{"formula": "V2CrMnSi (vanadium chromium manganese silicide)", "sg": "#160", "xc": "r²SCAN, quasi-harmonic to first order", "mean linear thermal expansion at 300 K by r2SCAN [10⁻⁶/K]": 9.2, "mean linear thermal expansion from 300 to 1000 K by r2SCAN [10⁻⁶/K]": 9.9, "mean Grüneisen parameter at 300 K by r2SCAN": 1.38, "thermal pressure coefficient at 300 K by r2SCAN [MPa/K]": 4.01}
{"formula": "Co2VSb (cobalt vanadium antimonide)", "sg": "#225", "xc": "r²SCAN, quasi-harmonic to first order", "mean linear thermal expansion at 300 K by r2SCAN [10⁻⁶/K]": 10.3, "mean linear thermal expansion from 300 to 1000 K by r2SCAN [10⁻⁶/K]": 11.0, "mean Grüneisen parameter at 300 K by r2SCAN": 1.96, "thermal pressure coefficient at 300 K by r2SCAN [MPa/K]": 5.70}